## AlN(0001) with 75% F coverage relative to the top-layer Al sites, C atom (bonded to 3 H and Si; one of 2 alike) of intact adsorbed SiMe3(NMe2), coverage 1.00 per nm²
r2SCAN+rVV10 results
remark: the slab has an unscreened polarization field; a bond of the surface opens
shortest C-H bond distance: 1.09 Å
distance from C to its farthest bonded H neighbor: 1.10 Å
C–Si bond length: 1.86 Å
height along the surface normal, measured from the adsorbate-free slab's topmost heavy atom: 2.7 Å

## clean W(110), C atom (bonded to 3 H and N, and to W of the surface) of intact adsorbed Ta(NMe2)5, coverage 0.88 per nm²
r2SCAN+rVV10 results
remark: partly dissociated, with a bond stretched by over 18%; at best metastable, as a reacted form is lower
shortest C-H bond distance: 1.10 Å
distance from C to its farthest bonded H neighbor: 1.12 Å
C–N bond length: 1.46 Å
C–W bond length to the surface: 2.63 Å
height along the surface normal, measured from the adsorbate-free slab's topmost heavy atom: 2.5 Å

## hydroxylated wurtzite ZnO(0001), with 5.6 bridging OH per nm², C atom (in C2H7InNO; bonded to 3 H and N; one of 2 alike) of the adsorbed product of the step O-In(NMe2)2* + H2O → O-In(NMe2)(OH)* + HNMe2 (earlier: In(NMe2)3 monomer binds at O-H and loses NMe2 as HNMe2), coverage 0.92 per nm²
r2SCAN+rVV10 results
remark: the slab has an unscreened polarization field; the product may have lower forms
shortest C-H bond distance: 1.09 Å
distance from C to its farthest bonded H neighbor: 1.10 Å
C–N bond length: 1.47 Å
height along the surface normal, measured from the adsorbate-free slab's topmost heavy atom: 1.4 Å